Task: estimate the r2SCAN result for V4SbSe8 (space group I-4m2).
Answer: electrons per atom (filled shells, V 3d) 3.7, band centre from the Fermi level (filled shells, V 3d) -1.80 eV, electrons per atom (filled shells, Sb 5s) 1.7, band centre from the Fermi level (filled shells, Sb 5s) -9.72 eV, electrons per atom (filled shells, Sb 5p) 2.6 and electrons per atom (filled shells, Se 4p) 4.5

Task: estimate the r2SCAN+rVV10 shifted to the HSE06 gap result for Sr2AuP (space group R3m).
Answer: refractive index at long wavelengths 3.02, electronic permittivity 9.10, refractive index at 589 nm 3.18, birefringence at long wavelengths 0.515, birefringence at 589 nm 0.647 and onset of direct absorption at 1 per μm 1.00 eV